First-principles data

Crystal  Space group  Case  Method  Result
orthorhombic TiVO₄  Pmma  (100) slab, 7.6 Å thick layer  PBEsol  total magnetic moment per atom 0.1 μB/atom
Mo₂GaC MAX phase  -  In_Mo defect, 1 in every 16 substituted  r2SCAN  electronic density of states near the Fermi level (within about 0.4 eV) 0.545 states/eV per atom
antifluorite potassium polonide  -  -  PBEsol  Hill shear modulus 6.01 GPa; modulus of elasticity (Hill average) 15.55 GPa; second-order elastic constant C11 21.08 GPa; second-order elastic constant C12 8.30 GPa; second-order elastic constant C44 5.77 GPa
Ta4Mo  I4/m  (100) surface, 18.2 Å film  PBEsol  electronic density of states near the Fermi level (within about 0.2 eV) 1.005 states/eV per atom
monoclinic Ge₂Bi₃SbSe₈  Pm  -  r2SCAN+rVV10  average electron effective mass 0.70 m₀
rhombohedral Ba₂PbB₆O₁₂  R-3  neutral Pbᵢ defect, 42-atom supercell, elemental reference states  PBEsol  formation enthalpy 2.6 eV
MgIr8  I4/mmm  (110) surface, 11.5 Å film  r2SCAN+D3(BJ)  electronic density of states near the Fermi level (within about 0.2 eV) 1.048 states/eV per atom
tetragonal TiIrCoAl  P4mm  (110) slab, 8.5 Å thick layer  r2SCAN  surface energy γ 1.8 J/m^2
cubic ZrRhAs  F-43m  neutral Rhᵢ defect, 24-atom supercell, elemental reference states  MACE-MPA-0 (machine-learned potential)  formation enthalpy 1.6 eV
Sb4As2Te3Se  Cm  -  r2SCAN+D3(BJ)  mean separation ⟨d⟩ between tellurium and its 3 closest neighbors 2.995 Å; mean separation ⟨d⟩ between selenium and its 3 closest neighbors 2.785 Å
triclinic CoNiAl₁₂  P-1  -  MACE-MPA-0 (machine-learned potential)  atomic volume 15 A^3/atom
Ba3LaS4  P2/c  neutral Ba vacancy (site 2 of 3), 32-atom cell, from the pure elements  PBEsol  formation enthalpy 2.6 eV
monoclinic CuNi₃Sn₂Sb  Cm  neutral V_Cu defect, 35-atom supercell, elemental reference states  r2SCAN  formation enthalpy 0.5 eV
MgLa₂P₂  -  (100) thin film, ~12 Å thick, indexed on the ordered crystal's axes, outermost La replaced by Y  r2SCAN  electronic density of states near the Fermi level (within about 0.2 eV) 0.504 states/eV per atom
chalcopyrite zinc tin nitride  -  (110) slab, 10.0 Å thick layer  r2SCAN+SOC  computed smallest direct gap 0.647 eV
rhombohedral lithium indium diselenide  R-3m  (10-10) slab, 11.2 Å thick layer  HISS  work function φ 5.6 eV